Computed values

HSE06 on r2SCAN geometries gives InAs (F-43m) at a substitutional Si doping level of 5.6×10²⁰ cm⁻³ (As-site dopant fraction x = 3.12%) (periodic doping, neutral charge state, lattice vectors held at pristine r2SCAN+rVV10 values, SOC off) (remark: not checked against measurements) a Fermi level position below the VBM in a rigid-band model of the undoped host with the same number of holes of 0.190 eV and a Fermi-level DOS of the undoped crystal in the rigid-band approximation (RBA) at the same hole density p of 4.5e+21 per eV per cm³. transition-state theory on optB88-vdW//r2SCAN+rVV10 predicts that the reaction HfCl4 → HfCl3* + Cl* at a full inhibitor layer of butanethiol (bound by BuSH → C4H9S* + ½ H2; 5.9 per nm²) on pristine Mo(110) (cell footprint 1.54 nm², gas pressure set to 10 Pa) (remark: not checked against measurements; from a constrained structure, not a true saddle; the final products' energy is unknown; the inhibitors move aside, over an unknown barrier; the top may be a constrained point on the way into the layer; with estimated vibrations) has a lg(r_net / s⁻¹) per site, competing pathways excluded, T = 150 °C of -36.6, a lg(r_net / s⁻¹) per site, competing pathways excluded, T = 250 °C of -29.6 and a lg(r_net / s⁻¹) per site, competing pathways excluded, T = 350 °C of -24.8. r2SCAN + Landauer transport gives Cl at the 70° (10 6̄ 4̄ 1)/(8 6̄ 2̄ 9̄) asymmetric GB in hcp Ru (lowest configuration found in the search, areal density 3.97 solute atoms/nm²) (remark: this method missed its lab check on pure metals' clean boundaries; the solute changed the boundary's structure) an excess specific resistance relative to the clean boundary of 0.244 fΩ m², a RA product of 1.00 fΩ m², an electron reflection coefficient R (mean), (10 6̄ 4̄ 1) side incidence of 58.8 %, an electron reflection coefficient R (mean), (8 6̄ 2̄ 9̄) side incidence of 63.8 % and an area-normalised Landauer conductance, G/A of 0.6108 ×10¹⁵ S/m². optB88-vdW//r2SCAN+rVV10 predicts that the reaction [C6H6N]* + HfCl4 → Cl* + [C6H6N]HfCl3 at a full inhibitor layer of aniline (bound by aniline + OH* → C6H6N* + H2O; 3.9 per nm²), less one molecule per cell, on amorphous Ta₂O₅ with 4.7 OH/nm² (in-plane cell area 1.27 nm²) (remark: not checked against measurements; in the adsorbed product the ligand only bridges to the surface; one patch of a glass that a learned potential made; the slab has a lower form) has an E(adsorbed products) − E(separated reactants) of -0.93 eV. hybrid DFT (HSE06) gives a Cr_{Hf} center in m-HfO₂ (total magnetic moment 1 μB for q = +1 and 2 μB for q = 0) (remark: such energies were too low in their lab check) a vertical optical emission energy, conduction band to defect, charge +1 before capture of 3.73 eV. HSE06+rVV10 on r2SCAN+rVV10 geometries predicts that an Cd atom adsorbed on divacancy-defective free-standing graphene (remark: not checked against measurements; a trap on the path costs more to leave) has an E_b for penetration through the sheet, from the landing site of 1.16 eV. transition-state theory on r2SCAN-D4//ωB97M-V with Lindemann falloff gives the gas-phase reaction AlH2I → AlH + HI (remark: the same calculation in ωB97M-V missed its lab check on main-group rates; the saddle lies below the separated products) a log10 k (s⁻¹) at 300 °C in 100 Pa N₂ of -13.9. hybrid DFT (HSE06) predicts that a Siᵢ center in zinc-blende GaSb (remark: an unsure finite-size correction; a lower state may be missing; spin-orbit coupling matters here, and is left out; a charge may not be stable; this method missed its lab check) has a charge-state transition level (+/2+) referenced to the VBM of 0.59 eV, a charge-state transition level (+/2+) under the CBM of 0.29 eV, a charge-state transition level (0/+) referenced to the VBM of 0.64 eV and a charge-state transition level (0/+) under the CBM of 0.24 eV. r2SCAN+rVV10 gives polar orthorhombic (Pca21) ZrO2 with In on 6.25% of the cation sites and Ta on 6.25% of the cation sites (stress-free, one quasi-random Zr28In2Ta2O64 cell, uniform polarization reversal with oxygen crossing the cation planes, through Pbcm) (remark: not checked against measurements) a polarization reversal barrier of 126.8 meV per formula unit, an energy of the switched state relative to the initial state, with the dopant sites unchanged of 0.5 meV per formula unit and a c-axis spontaneous polarization, half the polarization change on switching of 67.0 μC/cm2. r2SCAN+rVV10 gives antipolar orthorhombic (Pbca) HfO2 with Al on 6.25% of the cation sites and compensating vacancies on 1.56% of the O sites (clamped to the polar phase's (001) plane at +2% biaxial strain, in its own lowest orientation, one quasi-random Hf30Al2O63 cell) a unit-cell volume per cation site of 33.27 Å^3 and a (σ_xx + σ_yy)/2 with z along the plane normal, tensile positive of 8.1 GPa. r2SCAN+rVV10//rev-vdW-DF2 gives Al(CH3CH(CH3)O)Cl2 adsorbed on Al-terminated γ-TiAl(110) (remark: the same calculation in rev-vdW-DF2 missed its lab check on binding energies; the slab's lower magnetic state isn't used) a ΔG_ads (harmonic approximation, 200 °C, 10 Pa) of -1.36 eV, a ΔG_ads (harmonic approximation, 300 °C, 10 Pa) of -1.07 eV and a ΔG_ads (harmonic approximation, 400 °C, 10 Pa) of -0.79 eV. RPBE-D3(0) on r2SCAN+rVV10 geometries predicts that one NO molecule on free-standing nanoporous monolayer h-BN (one six-atom ring removed, 6 rim atoms each terminated by one H) (remark: r2SCAN+rVV10 missed its lab check on the few such cases measured; bonds of the sheet break open; the molecule pulls one of the sheet's atoms from its place; one such state, which may not be the lowest) has an energy relative to the free gas (dissociated and chemisorbed) of -1.26 eV. ωB97M-V/C-PCM//B3LYP-D4 predicts that NH₃-assisted hydrolysis of the Zr–O bond in the ZrO₂ cluster model Zr(OH)₃-OZr(OH)₃ in aqueous solution (3 extra explicit H2O, [etchant] = 1 M, hydrolysis pathway) (remark: this method missed its lab check; the change with temperature is unreliable; rough, as its top isn't a saddle; the metal has fewer neighbors than in many solids, so may react far more easily than its film; the metal may hold too few waters; ωB97M-V's barriers on metals are below measured ones; forms with a further bridge, which can be much lower, were left out) has a log10 k (Eyring, per bond, k in s⁻¹, 80 °C, 1 M etchant) of 1.3. transition-state theory on ωB97M-V//PBE0-D3(BJ) predicts that the gas-phase reaction Al(NEt2)3 → AlH(NEt2)2 + EtN=CHMe (remark: not checked against measurements) has a log10(k∞/s⁻¹) at 200 °C of -4.3, a log10(k∞/s⁻¹) at 300 °C of -1.2 and a log10(k∞/s⁻¹) at 400 °C of 0.9. DFT (r2SCAN) predicts that Pb_Al at the unstable stacking fault along the 1/6[112̄] slip path on (111) in Al (Fm3̄m) (remark: not checked against measurements) has an E_seg at the site nearest the fault plane, negative for binding of -0.219 eV and a Δγ per 1% of sites (dilute random solution estimate) of -12.3 mJ/m². PBE0-D3(BJ) gives the gas-phase reaction NbMeF4 → NbF4 + Me (remark: not checked against measurements) a BDE at 298 K of 225.9 kJ/mol and a molar reaction entropy Δ_rS_m at 298 K and 1 bar of 152 J/(mol K). LAK on r2SCAN geometries predicts that an O atom (bonded to 4 Zn; 2.70 Å from the defect) at an O vacancy holding two H (charge 0; as two H on metals; the missing O was bonded to 4 Zn; nearest metals Zn at 1.7 Å, Zn at 1.8 Å, Zn at 2.8 Å, Zn at 2.9 Å and Zn at 3.7 Å) in amorphous oxide of Ga and Zn in the atomic ratio 1:5 (remark: such values missed their lab check; a learned potential made the glass) has a ¹⁷O quadrupole coupling C_Q (eQV_zz/h) of 1.30 MHz. DFT (r2SCAN) predicts that a Ga atom (bonded to 4 O; 2.67 Å from the defect) at an O vacancy (charge +2; the missing O was bonded to 1 In and 2 Ga; nearest metals Ga at 1.8 Å, In at 2.3 Å, Ga at 2.7 Å, Ga at 2.8 Å and In at 3.2 Å) in amorphous In-Ga oxide (In:Ga = 1:1) (remark: not checked against measurements; a learned potential made the glass; includes a lasting rearrangement of the glass; without the cell's charged background, about 0.2 eV higher per unit of positive charge; with the core hole its sign may differ) has an initial-state Ga 1s binding energy relative to the average for gallium in the defect-free film of 0.13 eV and a Ga 1s binding energy shift in the initial-state approximation, relative to the same atom without the defect of 0.31 eV. transition-state theory on optB88-vdW//r2SCAN+rVV10 gives the reaction [C5H7O2]* + Ru(dmbd)(CO)3 → [C5H7O2]Ru(dmbd)(CO)2* + CO (Ru(dmbd)(CO)3 = tricarbonyl(2,3-dimethylbutadiene)ruthenium) at a full inhibitor layer of acetylacetone (enol) (bound by Hacac + NH2* → C5H7O2* + NH3; 3.4 per nm²), less one molecule per cell, on amorphous Si₃N₄, surface groups: 4.3 NH₂/nm² + 4.3 NH/nm² (cell footprint 1.16 nm², gas pressure set to 10 Pa) (remark: not checked against measurements; an unconfirmed saddle; its edge-sharing tetrahedra may be unusually reactive; one patch of a glass that a learned potential made; the slab has a lower form; with estimated vibrations) a lg(r_net / s⁻¹) per site, competing pathways excluded, T = 150 °C of -11.5, a lg(r_net / s⁻¹) per site, competing pathways excluded, T = 250 °C of -9.4 and a lg(r_net / s⁻¹) per site, competing pathways excluded, T = 350 °C of -7.9. ωB97M-V//ωB97X-D3(BJ) gives gaseous SiH2(NMe3) (name: dihydrido(trimethylamine)silicon) (remark: not checked against measurements; the ion is at best metastable; a dipole-bound anion wouldn't show in this basis) an adiabatic EA (anion relaxes to weakly associated fragments) of -0.21 eV. HSE06 on r2SCAN geometries gives an O atom (bonded to 2 In and 1 Ga; 3.92 Å from the defect) at interstitial H (charge +1; as a hydroxyl; nearest metals Zn at 2.3 Å, In at 2.5 Å, Zn at 2.6 Å, In at 2.6 Å and In at 2.8 Å) in amorphous phase of In-Ga-Zn-O with 2:2:1 cation stoichiometry (remark: such values missed their lab check; a learned potential made the glass) a ¹⁷O quadrupole coupling C_Q (eQV_zz/h) of 6.14 MHz. rev-vdW-DF2 predicts that the elementary step CH₂NHC* + * → CH₂NC* + H* on CoSi₂(111) with Si termination (remark: this method missed its lab check) has an intrinsic activation energy of the surface step, from the adsorbed reactant of 1.35 eV. RPBE//rev-vdW-DF2 gives the Si(CH₃)₂/Cu(111) adsorption system (remark: the same calculation in rev-vdW-DF2 missed its lab check) a ΔE_f (vs. CH₄(g), SiH₄(g), H₂(g)) of 1.03 eV. DFT (r2SCAN) gives an O atom (bonded to 1 In and 2 Ga at 1.82 to 2.15 Å) in amorphous InGaZnO4 of low density (5.24 g/cm³) (defect-free, quenched sample 6) (remark: such values missed their lab check; a learned potential made the glass) a ¹⁷O quadrupole coupling C_Q (eQV_zz/h) of 5.52 MHz and an electric field gradient asymmetry parameter of 0.30.